With r²SCAN+rVV10, we obtain for initially bare Ag(111), after adsorbing 6.9 Cl per nm² (0.86 nm² cell) (remark: from a provisional projection) a mean Cl-Ag ICOHP (added Cl bonded to 2 Ag) of -1.28 eV and a mean Cl-Ag bond order ICOBI (added Cl bonded to 2 Ag) of 0.21.